the reaction HCOOH* → HCO* + OH* on Mo(110) precovered with 2.7 N(CH3)2 per nm², 1.12 nm² cell by harmonic transition-state theory on RPBE//rev-vdW-DF2 (remark: any barrier to entering the layer is left out) => log10 of the reactive sticking coefficient at 300 °C, neglecting site blocking by the layer -2.1
the second transition state in the aqueous cleavage of the Si-Si bond of SiHF-Si on an edge of a ten-atom cage cut from silicon and capped with H, as on a (100) face (a cluster model of silicon) by acid hydrolysis with H3O⁺, 3 further explicit waters, etchant at 1 mol/L, associative path; at this point: Si-Si breaks and 2 H transfers by B3LYP-D4/C-PCM => r(Si–Si_leaving) 3.481 angstrom, magnitude of the imaginary frequency ν‡ 51 cm⁻¹
W on Ga's site near the interface of amorphous HfO2 on amorphous InGaZnO4, 2.8 Å into the amorphous InGaZnO4 from interface 1 by HISS (remark: one site in one model; one charge is only metastable; the glass itself may hold the carrier; includes a wider rearrangement of the stack) => Et − Ev (+3/+2), a-InGaZnO₄ 4.52 eV, Et − Ev (+3/+1), a-InGaZnO₄ 3.78 eV
magnesium oxide (MgO), N_{O}-Ti_{Mg} complex, charge +2, spin 1/2, about C2v symmetry, nucleus: Mg with 5 O at 2.06 to 2.10 Å and 1 N at 2.25 Å, 2.25 Å from the atom with the most spin by r²SCAN on HSE06 geometries (remark: the isotropic part lacks core polarization) => A_iso(²⁵Mg) 1.81 MHz, ²⁵Mg axial hyperfine parameter b (A∥ = a + 2b) -0.13 MHz
gas-phase dissociative electron attachment e⁻ + Te(OH)(OtBu) → Te(OH) + OtBu⁻ by CCSD(T)//ωB97X-D3(BJ) (remark: not checked against measurements) => thermodynamic threshold energy at 0 K 0.68 eV
CaF2 in Fm-3m, Y on Ca's site next to interstitial H, charge 0, atom: Y with 1 H at 2.21 Å and 8 F at 2.28 to 2.40 Å, part of the defect by DFT (r2SCAN) => QTAIM atomic charge of Y in the ground state 2.33 e
zinc-blende GaP in F-43m, Ni on Ga's site, net spin 3 μB at charge 0 and 2 μB at charge -1 by hybrid DFT (HSE06) (remark: such energies were too low in their lab check) => vertical transition energy for radiative electron capture, initial charge state 0 1.74 eV, vertical optical transition energy for electron ionization at q = -1 2.09 eV, photon energy of vertical emission on hole capture at charge -1, if radiative 0.17 eV, vertical photoionization energy for hole emission from charge state 0 0.52 eV
diamond(001)-2×1 with H on all other surface sites, reaction C2H4(g) → C2H4* (addition to dangling bonds; one C atom bonds to each site) at the two atoms of one dimer (bare C and bare C), lateral cell area of 1.01 nm² by transition-state theory on ωB97M-V//r²SCAN+rVV10 with a CCSD(T) cluster correction (remark: r2SCAN+rVV10 missed its lab check on barriers) => log10 of the number of barrier crossings per second per free site from the gas at 1 Torr, 700 °C -7.0, log10 of the number of barrier crossings per second per free site from the gas at 1 Torr, 900 °C -5.4, log10 of the number of barrier crossings per second per free site from the gas at 1 Torr, 1100 °C -4.2
amorphous indium-zinc oxide (2:1 In:Zn), In atom (bonded to 6 O at 2.08 to 2.29 Å), defect-free, melt-quenched sample 3 by DFT (r2SCAN) (remark: such values missed their lab check, which had only other elements; a learned potential made the glass) => nuclear quadrupole interaction constant C_Q(¹¹⁵In) -152 MHz, quadrupolar asymmetry parameter ηQ 0.76
amorphous In-Ga-Zn-O (In:Ga:Zn = 1:3:2), O atom (neighbours Ga at 1.87 Å (which has 4 O), Ga at 1.89 Å (4 O), Zn at 2.10 Å (4 O); 2.52 Å from the defect) at an O vacancy with one H 3.9 Å away (charge -1; as H on metal; the missing O was bonded to 2 Ga and 1 Zn; the metals nearest to the vacant site are Zn at 1.2 Å, Ga at 1.8 Å, Ga at 2.2 Å, Zn at 3.1 Å and Zn at 3.6 Å) by r²SCAN ΔSCF (remark: not checked against measurements; a learned potential made the glass; metals trap two of the electrons, and in HSE06 such forms are almost never as stable as charge +1; includes a lasting rearrangement of the glass; without the cell's charged background, about 0.2 eV higher per unit of positive charge) => ΔBE(O 1s) relative to the O mean in the defect-free film 0.18 eV
bare (111) facet of bixbyite-structured In₂O₃, ligand transfer O* + NbCl5 → O-NbCl4* + Cl*, which hands Cl to a top In atom (originally bonded to 5 O), A = 1.78 nm² per surface cell by r²SCAN+rVV10 (remark: other bonds change too) => ΔE_ZPE for the barrier measured from the adsorbed state 0.01 eV, difference in zero-point vibrational energy between the transition state and the separated reactants 0.03 eV
CuAl2 in I4/mcm, randomly placed Ru atoms on Cu sites, 2.9 per 100 lattice sites, or 9% of the Cu sites by r²SCAN on PBEsol geometries => estimated relative weight of Cu states in the Fermi-level PDOS 45 %, estimated relative weight of Al states in the Fermi-level PDOS 40 %, estimated relative weight of Ru states in the Fermi-level PDOS 15 %
the reaction HMe-amd* → Me-amd* + H* on Al/Ru-terminated RuAl(110), HMe-amd: N,N'-dimethylacetamidine, Me-amd: N,N'-dimethylacetamidinate by optB88-vdW//rev-vdW-DF2 (remark: not checked against measurements) => ΔEr (each adsorbed species calculated separately) -0.34 eV
V_Ga near the a-Al₂O₃/a-InGaZnO₄ interface, 2.2 angstroms inside the InGaZnO₄ (amorphous) from interface 1 by hybrid DFT (HSE06) (remark: one site in one model; a metastable level; an unsure charge correction; this method missed its lab check) => Et − Ev (-2/-3), a-InGaZnO₄ 1.53 eV
the gas-phase protolysis RuF5 + (CH3)2NNH2 → Ru(CH3N(CH3)NH)F4 + HF by PBE0-D3(BJ)//ωB97X-D3(BJ) (remark: the same calculation in ωB97M-V missed its lab check on activation energies) => ΔH‡ for the quartet channel at T = 298 K referenced to the isolated reactants -142.4 kJ/mol
α-quartz SiO₂(101̄0) at 7.6 vicinal silanol groups/nm², etch step (*O)3Si(OH) + HF(g) + H2O(g) → (*O)2SiF(OH) + *OH + H2O(g) (HF breaking the Si-O back bond, with H2O as the proton's relay), 1.31 nm² slab model by RPBE//r²SCAN+rVV10 (remark: not checked against measurements) => ΔE_ads of the co-adsorbed reactant pair (negative if favorable) -0.59 eV, reaction energy from separated reactants to separated products 1.00 eV, ΔE_rxn (separated reactants → separated products, best site found) -0.11 eV, adsorbed product complex energy with respect to the isolated reactants 0.97 eV